First-principles data

r2SCAN+U gives RbNiPdF6 (space group C2) an electrons per atom (filled shells, F 2p) of 5.6 and a band centre from the valence band top (filled shells, F 2p) of -3.89 eV.
DFT-r2SCAN gives Y3Cu4P4O2 (space group I4/mmm) an electrons per atom (filled shells, Y 4d) of 1.7, a band centre from the Fermi level (filled shells, Y 4d) of -3.84 eV, an electrons per atom (filled shells, Cu 3d) of 9.7, a band centre from the Fermi level (filled shells, Cu 3d) of -3.58 eV, an electrons per atom (filled shells, P 3p) of 4.0 and a band centre from the Fermi level (filled shells, P 3p) of -3.99 eV.
DFT-r2SCAN predicts that Ba3Ca2Ge2N6 (space group C2/c) has an electrons per atom (filled shells, N 2p) of 4.6 and a band centre from the valence band top (filled shells, N 2p) of -1.59 eV.
r2SCAN+U gives PbNiIn2O6 (space group R3) an electrons per atom (filled shells, In 5s) of 0.6, a band centre from the valence band top (filled shells, In 5s) of -4.85 eV, an electrons per atom (filled shells, In 5p) of 0.7, a band centre from the valence band top (filled shells, In 5p) of -3.18 eV, an electrons per atom (filled shells, O 2p) of 4.9 and a band centre from the valence band top (filled shells, O 2p) of -2.29 eV.
DFT-r2SCAN gives Y4MgPdZn2 (space group R-3m) an electrons per atom (filled shells, Y 4d) of 2.4, a band centre from the Fermi level (filled shells, Y 4d) of -1.69 eV, an electrons per atom (filled shells, Pd 4d) of 9.3, a band centre from the Fermi level (filled shells, Pd 4d) of -3.46 eV, an electrons per atom (filled shells, Zn 3d) of 9.9 and a band centre from the Fermi level (filled shells, Zn 3d) of -7.12 eV.
r2SCAN+U predicts that Na5Ni2(CO3)2(PO4)2 (space group Pm) has an electrons per atom (filled shells, O 2p) of 5.0 and a band centre from the valence band top (filled shells, O 2p) of -3.27 eV.
DFT-r2SCAN gives Zr2Co5GaB2 (space group P4/mbm) an electrons per atom (filled shells, Zr 4d) of 3.1, a band centre from the Fermi level (filled shells, Zr 4d) of -3.13 eV, an electrons per atom (filled shells, Co 3d) of 7.9, a band centre from the Fermi level (filled shells, Co 3d) of -2.22 eV, an electrons per atom (filled shells, Ga 4s) of 1.2 and a band centre from the Fermi level (filled shells, Ga 4s) of -7.37 eV.
DFT-r2SCAN gives LaHfF7 (space group P21) an electrons per atom (filled shells, F 2p) of 5.5 and a band centre from the valence band top (filled shells, F 2p) of -1.39 eV.